TASK predicts that AgAs2CdLa in #156 has a calculated minimum direct band gap of 1.297 eV.
DD-RSH-CAM gives Ba2SSe in R-3m a calculated minimum direct band gap of 3.701 eV.
r2SCAN+rVV10 predicts that Se2Te2VZr in #156 has a lowest zone-center optical phonon frequency (negative if imaginary) of 19.30 cm⁻¹.
MS1 gives AgCuTi in #194 a cell volume per atom of 14.8 Å³/atom.
HSE06 gives BaSrPt2Ge6 in Amm2 an enthalpy of formation of -0.68 eV per atom.
HLE17 gives Cl2HfSe2 in #2 (remark: doubtful) a mh* (harmonic average over directions) of 3.227 m₀.
r2SCAN predicts that Ag2Cl3K in #71 (remark: without LO-TO splitting) has a highest Γ-point phonon frequency of 224 cm⁻¹.
PET-MAD-S 1.6 (machine-learned potential) gives Pb2HgSn3Se6 in C2/m (-1% uniaxial strain along [010]) (remark: without LO-TO splitting) a highest Γ-point phonon frequency of 196 cm⁻¹.
HSEsol gives BaMnO6W in #149 (+2% uniaxial deformation along [11-20]) a calculated energy gap of 3.56 eV.
LDA predicts that BaF6Ti in #225 has a Voigt–Reuss–Hill shear modulus of 17.26 GPa, a Hill Young's modulus EH of 46.71 GPa, an elastic stiffness coefficient c11 of 139.4 GPa, an elastic stiffness coefficient c12 of 9.64 GPa and an elastic stiffness coefficient c44 of 3.90 GPa.
rVV10 gives Al4BrI3O4 in #8 an enthalpy of formation of -2.08 eV per atom.
PBEsol+SOC predicts that NbMoSeTe3 in P3m1 (remark: doubtful: a missing or small moment may come from starting with too little spin, or none) has a maximum site-projected spin moment of 0.027 μ_B.